r²SCAN+rVV10 predicts that monoclinic C15H13F (space group Cc) has a nearest neighbours (C–H) of 1.08 Å, a nearest neighbours (C–C) of 1.35 Å and a nearest neighbours (C–F) of 1.36 Å.
r2SCAN predicts that hexagonal GaZn2Pt (space group P6_3/mmc) has a quadrupole coupling size (Ga) of 69.2 MHz and a highest NQR line (Ga) of 34.6 MHz.
r2SCAN gives hexagonal Co12Nb2As7 (space group P-6) a magnetisation of 0.48 T and a spin polarisation at Fermi level of -34 %.
r2SCAN predicts that Ta6Mo5Ga (space group Immm) has a nearest neighbours (Ta–Mo) of 2.75 Å and a nearest neighbours (Ta–Ga) of 2.82 Å.